Computed values

Formula; Symmetry; Case; Method; Remark; Result
heterogeneous reaction Ni(CO)₄(gas) + 2 Al(CH₃)₂Cl(gas) → NiAl(solid) + Al(CH₃)Cl₂(gas) + 4 CO(gas) + 3 CH₃(gas); -; -; optB88-vdW//rev-vdW-DF2; this method missed its lab check, putting depositions too far uphill; "E_elec(products) − E_elec(reactants) 7.04 eV; ΔG_rxn (200 °C, each gas at 1 bar) 3.44 eV; ΔG_rxn (300 °C, each gas at 1 bar) 2.79 eV; ΔG_rxn (400 °C, each gas at 1 bar) 2.14 eV"
clean β-Si₃N₄(0001) slab; -; "surface Si atom (bonded to H and 3 N; 0.2 Å below the adsorbate-free surface's top heavy atom; Si-N 1.64 to 1.79 Å; one of 2 alike) beside reacted trisilylamine (split into H6NSi3 (on N and Si) and 3 × H (on Si)), at a coverage of 0.67/nm²"; HSE06 ΔSCF on r²SCAN+rVV10 geometries; "its lab check passed, but had no case like this; the surface is metastable, as it has a lower form; other products may be lower"; "EB(Si 2p3/2) (adsorbate-free surface E_vac = 0, calibrated to one experimental line) 105.85 eV; Si 2p3/2 chemical shift referenced to the substrate's own Si 2p3/2 line -0.96 eV"
third intermediate, HF₂⁻(aq) cleavage of Mo-O in MoO₂(OH)-OMoO₂OH (cluster model of MoO₃); -; "2 further explicit waters, etchant at 1 mol/L, a path on which the metal first binds the new group; at this point: with the bond whole and a new group other than water on the metal"; B3LYP-D4/C-PCM; -; Mo–O distance to the leaving group 2.314 Å
rock-salt-structured SrO with Sr-site Be substitution (1 in 16 f.u.); -; R3m, cell relaxed at zero pressure, pseudocubic frame with a ≤ b ≤ c; LDA; the same calculation in PBEsol on the r2SCAN+rVV10 structure missed its lab check; "optical relative permittivity parallel to a 3.81; high-frequency relative permittivity ε∞ in the b direction 3.81; high-frequency dielectric constant along c 3.81"
amorphous mixed oxide of indium, gallium and zinc in the atomic proportions 4:1:1; -; "O atom (bonded to 2 In, 1 Ga and 1 Zn; to 2 In and 1 Ga without the defect; 1.76 Å from the defect) at an O vacancy holding one H (charge -1; as H on metal; the missing O was bonded to 2 In, 1 Ga and 1 Zn; nearest metals Zn at 2.0 Å, In at 2.2 Å, In at 2.3 Å, Ga at 2.5 Å and Ga at 3.3 Å)"; HSE06 on r²SCAN geometries; "such values missed their lab check; a learned potential made the glass; it may ionize in a larger cell; metals trap two of the electrons, and in HSE06 such forms are almost never as stable as charge +1"; C_Q(¹⁷O) -2.51 MHz
Al₂MgO₄ spinel; Fd3̄m; substitutional Si impurity at the O site (Si(O)), under the most favourable growth conditions for the dopant, Δμ_Si = 0 eV and Δμ_O = -5.61 eV relative to the elemental phases; r²SCAN with HSE06 band edges; not checked against measurements; "formation energy in the +1 charge state with the Fermi level at the valence band maximum 2.56 eV; formation energy in the 0 charge state with the Fermi level at the valence band maximum 7.14 eV; formation energy in the -1 charge state with the Fermi level at the valence band maximum 12.64 eV; formation energy in the -2 charge state with the Fermi level at the valence band maximum 18.67 eV"
Si(001)-2×1 surface without adsorbates; -; band of the Si-H stretch of SiH2 bonded to C and Ge (2 modes per cell) at the reacting site after the step SiH3CH3(g) → SiH2CH3* + H* (at the two atoms of one dimer (bare Si and bare Ge)), cell area 2.4 nm²; r²SCAN+rVV10; "not checked against measurements; the product may have lower forms"; IR intensity per cell from the dynamic dipole normal to the surface 25 km/mol
amorphous oxide of Ga and Zn in the atomic ratio 5:1; -; "Ga atom (neighbours O at 1.85, 1.85, 1.86 and 1.92 Å; nearest metal Ga at 2.81 Å; 1.89 Å from the defect) at an O vacancy (charge +2; the missing O was bonded to 3 Ga; nearest metals Ga at 1.9 Å, Ga at 2.6 Å, Ga at 2.8 Å, Ga at 3.0 Å and Ga at 3.0 Å)"; LAK ΔSCF on r²SCAN geometries; "not checked against measurements; a learned potential made the glass; includes a lasting rearrangement of the glass; without the cell's charged background, about 0.2 eV higher per unit of positive charge"; ΔBE(Ga 2p) relative to the Ga mean in the defect-free film 0.32 eV